Crystal, Space group, System, Theory, Result, expt.
FeTi2O6, P42/mnm, "double counting: following, kelvin: 600", "PBEsol+DMFT at 600 K with no U on the anions, paramagnetic", DMFT bandgap Eg in the PM phase 0.7 eV; maximum persistent local magnetic moment along one axis in the paramagnetic state (DMFT) 3.7 μ_B; maximum DMFT instantaneous local moment √⟨m_z²⟩ 3.81 μ_B, -
NiTa3S6, P6_3/mcm, "double counting: fixed, kelvin: 600", "PBEsol+DMFT at 600 K with a fixed double counting, paramagnetic", DMFT bandgap Eg in the PM phase 0.0 eV; DMFT mass enhancement 1.8; γ per formula unit (DMFT) 36.8 mJ/(mol K²); maximum persistent local magnetic moment along one axis in the paramagnetic state (DMFT) 0.6 μ_B; maximum DMFT instantaneous local moment √⟨m_z²⟩ 1.10 μ_B, "NiTa3S6 (P6322): band gap 0 eV (metallic, no gap)"